DFT-PBEsol predicts that Fe at the Al position (FeAl) in rhombohedral LaAlO₃ (1 in 8) has a net magnetic moment of the simulation cell (spin only) of 1 Bohr magnetons and a largest atomic spin magnetic moment of 0.892 Bohr magnetons.
AM05 predicts that tetragonal Ba₂SrCaZr₄O₁₂ (space group I4/mmm) has a calculated VBM–CBM gap of 3.21 eV.
DFT (LDA) predicts that a neutral N vacancy defect (VN) (next to 1 Ge and 2 Si) in rhombohedral Ge₃Si₃N₈ (space group R3) (28-atom cell) has a net magnetic moment of the simulation cell (spin only) of 1 Bohr magnetons and a largest atomic spin magnetic moment of 0.181 Bohr magnetons.
r2SCAN+rVV10 predicts that a neutral W vacancy defect (VW) in hexagonal WMoS₂Se₂ (space group P6̄m2) (24-atom cell) (remark: doubtful: the moment doesn't fit the electron count, so bands are partly filled on this k-mesh) has a calculated gap between the highest occupied and lowest unoccupied levels of 0.000 eV.
DFT (r2SCAN) gives the tetragonal W₄Mo₃ (110) surface (space group I4/mmm) (6.7 Å film) (remark: doubtful) an average DOS within approximately ±0.2 eV of the Fermi level of 0.918 states/eV per atom.
DFT-PBEsol gives tetragonal BaCaNb₂O₆ (space group P4/mmm) a cell length a of 4.029 Å, a c lattice constant of 8.043 Å, a D_calc of 5.840 g/cm^3, a ⟨d_NN⟩ of 2.166 Å and a mean interatomic distance between calcium and its 12 nearest neighbouring atoms of 2.810 Å.
DFT-PBEsol gives a neutral Nb vacancy in NbVC (space group P3m1) (27-atom cell) an average DOS within approximately ±0.4 eV of the Fermi level of 0.646 states/eV per atom.
PET-MAD-S 1.6 (machine-learned potential) predicts that InBNAs (space group R3m) has a V/N of 14.9 Å3/atom.
HSE06@PBE predicts that the trigonal MgCdZn₂S₄ (112̄0) surface (space group P3m1) (3.9 Å film) has an electron affinity (EA) of 3.10 eV.
DFT-PBE predicts that C at the N position (CN) (next to 6 Hf) in cubic Hf₃ZrN₄ (space group Pm3̄m) (6.25% C) has an average DOS within approximately ±0.4 eV of the Fermi level of 0.303 states/eV per atom.
DFT-PBE predicts that Bi at the Se position (BiSe) in a sheet of WSe₂ (under +1% of biaxial strain in its plane, 1 in 24) (remark: doubtful) has an E_vac − E_F of 4.96 eV.
DFT (r2SCAN) gives a sheet of PbBr2 (space group P-3m1) (3 layers) an electron affinity (EA) of 4.18 eV.
AM05 predicts that a neutral P vacancy defect (VP) (site 2 of 3) in hexagonal Ta₂Nb₃P₅ (space group P6̄m2) (30-atom cell, from the pure elements) (remark: doubtful: it includes the strain energy of another functional's geometry) has an E_f of 4.34 eV.
DFT-PBE predicts that the cubic ZnPt (001) surface (space group P2₁3) (4.9 Å film) has an E_vac − E_F of 4.85 eV.
HSE06@PBE gives Ge3N4 (space group P31c) a calculated largest energy gap near the Fermi level of 3.718 eV and a calculated gap between the highest occupied and lowest unoccupied levels of 3.718 eV.
PBE+D3(BJ) gives trigonal TaMoSSe₃ (space group P3m1) (remark: doubtful) an average DOS within approximately ±0.4 eV of the Fermi level of 0.379 states/eV per atom.
HSE06@PBE gives the (11-20) surface of Mg4SSe3 (space group P-6m2) (8.9 Å film) an electron affinity (EA) of 2.89 eV.
DFT-PBE predicts that the B-phase VO₂ (001) surface (6.2 Å film) has an average DOS within approximately ±0.2 eV of the Fermi level of 0.351 states/eV per atom, a spin polarization around the Fermi energy of 93.10 % and a largest atomic spin magnetic moment of 0.774 Bohr magnetons.
PBE+D3(BJ) gives tetragonal Cu₂STe (space group P4mm) a bulk elastic modulus of 45 GPa.
DFT-PBEsol gives antiperovskite Y₃TlC (space group Pm3̄m) a cell length a of 4.861 Å.
DFT-PBE predicts that tetragonal CoNi₂Si₆ (space group I4/mmm) has a cell length a of 3.819 Å, a c lattice constant of 16.19 Å, a D_calc of 4.848 g/cm^3, a ⟨d_NN⟩ of 2.325 Å and a shortest interatomic distance of 2.321 Å.
DFT-PBEsol gives hexagonal SrAg₄Au (space group P6̄m2) an average DOS within approximately ±0.4 eV of the Fermi level of 0.355 states/eV per atom and an E_mix (ref. SrAg₅ and SrAu₅, both P6/mmm) of -29.94 meV per atom.
DFT-PBE predicts that a neutral N vacancy defect (VN) (site 2 of 4) in trigonal In₃GaN₄ (space group P3m1) (32-atom cell) has a mean outward relaxation of the nearest neighbours around the defect of -0.057 Å and a max. displacement of host atoms of 0.075 Å.
DFT-PBEsol gives the orthorhombic PtSn₄ (001) surface (space group Ccce) (9.6 Å film) a ⟨d_NN⟩ of 2.676 Å, a separation of the film's two opposite outermost atomic planes of 8.346 Å and a shortest interatomic distance of 2.629 Å.